First-principles data

compound  symmetry  system  functional  remark  combined contribution of all gallium atoms to the net spin magnetisation [electrons]  combined contribution of all potassium atoms to the net spin magnetisation [electrons]  combined contribution of all oxygen atoms to the net spin magnetisation [electrons]
beta-Ga2O3  C2/m  K on Ga's site, charge +1, spin 3/2, on the Ga site with 4 O at a mean 1.84 Å, about C1 symmetry  r2SCAN on HSE06 geometries  a lower, rearranged state exists  -0.06  0.05  3.01